DFT results

compound & space group & case & theory & result & experiment \\
\hline
Ruddlesden-Popper O4Sr2Ti & - & - & r²SCAN & unit-cell edge length a 3.889 Å; c 12.59 Å & a = 3.88, c = 12.6 Å (K2NiF4 type, X-ray diffraction) \\
tetragonal Al4GaPt & P4/mmm, tetragonal & - & r²SCAN-L & mean atomic volume 17.6 Å³ per atom & - \\
AlIn3Ga6P10 & P1 & - & GGA-PBEsol & direction-averaged hole mass mh (harmonic mean) 0.237 m_e; energy relative to the composition-weighted average of In2Ga3P5 and Al2Ga3P5 in their Imm2 forms 0.197 meV/atom & - \\
trigonal Al2In & P-3m1, trigonal & Cd atom occupying an Al lattice site, 1 in 18 & PET-OMAD-S (machine-learned potential) & substitution energy E_sub 0.06 eV & - \\
Rh7In3 & C2/m & (110) surface, 7.7 Å film & HSE06 & workfunction 4.52 eV & - \\
orthorhombic BiLa2SbScZr & Imm2, orthorhombic & - & r²SCAN & mean atomic volume 29.3 Å³ per atom & - \\
monoclinic OSc4 & C2/c, monoclinic & - & optB88-vdW & density of states within about 0.4 eV of the Fermi energy 1.420 states/eV per atom & - \\
Zr4CoPt & P4/mcc & (101) surface, 4.1 Å film & PET-OMat-S (machine-learned potential) & γ_surf 1.58 J m-2 & - \\